crystal & space group & theory & sizes of the largest moments within atomic spheres (W) [μB] \\
\hline
Bi$_{17}$O$_{33}$W$_{3}$ & P1 & HSE06 hybrid DFT & 0.33 \\